Simulation summary

1. GeBiSbTe4 (R3m), sheet, 1 layer: MACE-MPA-0 (machine-learned potential) (remark: doubtful: it includes the strain energy of another functional's geometry) formation energy per atom -0.2 eV/atom
2. LiAg2Ge (Fm-3m, #225): MACE-MPA-0 (machine-learned potential) formation energy per atom -0.2 eV/atom